Simulation summary

| compound | space group | system | method | e²qQ/h for ⁶⁹Ga [MHz] | ∫(ρ↑ − ρ↓) dV over the atom's Voronoi cell [electrons] |
|---|---|---|---|---|---|
| β-Ga2O3 | C2/m | Be on Ga's site next to Ca on Ga's site, charge -1, spin 1/2, on the Ga site with 4 O at a mean 1.84 Å and the Ga site with 6 O at a mean 2.00 Å, about C1 symmetry, nucleus: Ga with 6 O at 1.92 to 2.06 Å, 2.06 Å from the atom with the most spin | r2SCAN on HSE06 geometries | 15.8 | -0.006 |